Calculated properties

We ran PBE0-D3(BJ)//ωB97X-D3(BJ) on the gas-phase ion-pair formation e⁻ + SeMe(CF3) → SeMe⁺ + CF3⁻ + e⁻ (remark: not checked against measurements) and found that its thermochemical threshold at 0 K is 9.96 eV.
When the process CoI(g) + e⁻ → Co(g) + I⁺(g) + 2e⁻ is calculated with CCSD(T)//ωB97X-D3(BJ) (remark: not checked against measurements; includes a large, rough spin-orbit shift), the thermochemical threshold at 0 K is 13.10 eV.
We ran CCSD(T)//ωB97X-D3(BJ) on dissociative electron capture by gaseous C2F3Br to form the CFBr⁻ anion and neutral CF2 (parent molecule: bromotrifluoroethylene) (remark: not checked against measurements) and found that its thermochemical threshold at 0 K is 2.24 eV.
When the gas-phase dissociative electron attachment e⁻ + CdMe2 → CdMe⁻ + CH3 is calculated with ωB97M-V//ωB97X-D3(BJ) (remark: not checked against measurements), the thermochemical threshold at 0 K is 1.81 eV.
We ran ωB97M-V//ωB97X-D3(BJ) on the dipolar dissociation (DD) channel e⁻ + PF3 → F⁻ + [PF2]⁺ + e⁻ (gas phase) (remark: not checked against measurements) and found that its thermochemical threshold at 0 K is 11.05 eV.
When the gas-phase dissociative ionization e⁻ + AlH3(PMe3) → AlH2(PMe3)⁺ + H + 2 e⁻ is calculated with r2SCAN-D4//ωB97X-D3(BJ) (remark: not checked against measurements), the thermochemical threshold at 0 K is 8.83 eV.
We ran r2SCAN-D4//ωB97X-D3(BJ) on the gas-phase EI fragmentation SnOF + e⁻ → [SnF]⁺ + O + 2e⁻ (remark: not checked against measurements) and found that its thermochemical threshold at 0 K is 10.95 eV.
When the dipolar dissociation (DD) channel e⁻ + CoOCl2 → Cl⁻ + [CoOCl]⁺ + e⁻ (gas phase) is calculated with B2GP-PLYP-D3(BJ)//ωB97X-D3(BJ) (remark: not checked against measurements; a ground state's spin is unsure; spin-contaminated; an electronic state is unsure), the thermochemical threshold at 0 K is 9.49 eV.
When gas-phase negative ion formation via e⁻ + TiOCl2 → TiCl2 + O⁻ is calculated with CCSD(T)//ωB97X-D3(BJ) (remark: not checked against measurements; some of this molecule's thresholds have a large triples correction), the thermochemical threshold at 0 K is 5.45 eV.
When the gas-phase dissociative ionization e⁻ + Si(CH2SiMe3)F3 → SiF3 + CH2SiMe3⁺ (rearranged) + 2 e⁻ is calculated with B2GP-PLYP-D3(BJ)//ωB97X-D3(BJ) (remark: not checked against measurements), the thermochemical threshold at 0 K is 10.81 eV.
We ran r2SCAN-D4//ωB97X-D3(BJ) on dissociative electron ionisation of an isolated AlS molecule into Al⁺, neutral S and 2 outgoing electrons (remark: not checked against measurements) and found that its thermochemical threshold at 0 K is 10.56 eV.
We ran B2GP-PLYP-D3(BJ)//ωB97X-D3(BJ) on dissociative electron ionisation of an isolated ReCl4 molecule giving neutral ReCl3, Cl⁺ and 2 outgoing electrons (remark: not checked against measurements) and found that its thermochemical threshold at 0 K is 16.22 eV.
When the gas-phase dissociative electron attachment e⁻ + W(CO)4(CNMe) → W(CO)3(CNMe)⁻ + CO (CNMe: methyl isocyanide) is calculated with B2GP-PLYP-D3(BJ)//ωB97X-D3(BJ) (remark: not checked against measurements), the thermochemical threshold at 0 K is 0.50 eV.
We ran PBE0-D3(BJ)//ωB97X-D3(BJ) on the gas-phase dissociative ionization e⁻ + SiCl3(OiPr) → SiCl2(OiPr) + Cl⁺ + 2 e⁻ (remark: not checked against measurements) and found that its thermochemical threshold at 0 K is 17.67 eV.
We ran PBE0-D3(BJ)//ωB97X-D3(BJ) on the gas-phase dissociative ionization e⁻ + RhCp(C2Me2) → Rh(C2Me2) + Cp⁺ + 2 e⁻ (C2Me2: 2-butyne) (remark: not checked against measurements) and found that its thermochemical threshold at 0 K is 11.96 eV.
We ran PBE0-D3(BJ)//ωB97X-D3(BJ) on the gas-phase ion-pair formation e⁻ + SnCl2(NMe2) → SnCl2⁻ + NMe2⁺ + e⁻ (remark: not checked against measurements; a ground state's spin is unsure; the ion is taken intact, though it has a lower isomer) and found that its thermochemical threshold at 0 K is 8.13 eV.
When dissociative electron ionisation of an isolated RhOF2 molecule giving neutral RhF2, O⁺ and 2 outgoing electrons is calculated with B2GP-PLYP-D3(BJ)//ωB97X-D3(BJ) (remark: not checked against measurements), the thermochemical threshold at 0 K is 17.12 eV.
We ran PBE0-D3(BJ)//ωB97X-D3(BJ) on Br atom elimination from IrOBr4 upon gas-phase electron capture to leave the IrOBr3⁻ anion (remark: not checked against measurements) and found that its thermochemical threshold at 0 K is -2.42 eV.
When the gas-phase dissociative electron attachment e⁻ + SnMeI → SnI + CH3⁻ is calculated with CCSD(T)//ωB97X-D3(BJ) (remark: not checked against measurements), the thermochemical threshold at 0 K is 2.24 eV.
We ran B2GP-PLYP-D3(BJ)//ωB97X-D3(BJ) on the gas-phase dissociative ionization e⁻ + CF3C≡CF → C3F3 + F⁺ + 2 e⁻ (parent molecule: tetrafluoropropyne) (remark: this method's mean absolute error is over its lab check's limit) and found that its thermochemical threshold at 0 K is 22.33 eV.
When the ionizing electron–RuH(PF3) collision producing RuH + PF3⁺ + 2e in the gas phase is calculated with r2SCAN-D4//ωB97X-D3(BJ) (remark: not checked against measurements), the thermochemical threshold at 0 K is 13.28 eV.
We ran B2GP-PLYP-D3(BJ)//ωB97X-D3(BJ) on the gas-phase ion-pair formation e⁻ + TaCl5(NHMe2) → TaCl5⁻ + HNMe2⁺ + e⁻ (remark: not checked against measurements) and found that its thermochemical threshold at 0 K is 7.14 eV.
When the gas-phase dissociative electron attachment e⁻ + CF3OH → CF2OH + F⁻ (parent molecule: trifluoromethanol) is calculated with CCSD(T)//ωB97X-D3(BJ) (remark: not checked against measurements), the thermochemical threshold at 0 K is 2.12 eV.
When the gas-phase EI fragmentation CF3CH2CF3 + e⁻ → [CF3CH2CF2]⁺ + F + 2e⁻ (parent molecule: 1,1,1,3,3,3-hexafluoropropane) is calculated with r2SCAN-D4//ωB97X-D3(BJ), the thermochemical threshold at 0 K is 13.52 eV.